Simulation summary

DFT-HSE06 gives the Ca_Hf–F_O pair in monoclinic HfO2 [P2_1/c, #14] (charge 0, spin 1/2, on the O site with 3 Hf at a mean 2.08 Å, about C1 symmetry, nucleus: Hf with 7 O at 1.98 to 2.30 Å, 2.12 Å from the atom with the most spin) (remark: this charge is never the stable one; the isotropic part lacks core polarization) a principal component of A(¹⁷⁷Hf) with the smallest absolute value of -20.0 MHz, an intermediate-magnitude principal value of the ¹⁷⁷Hf hyperfine tensor of -24.4 MHz and a ¹⁷⁷Hf A-tensor eigenvalue of largest magnitude of -26.4 MHz.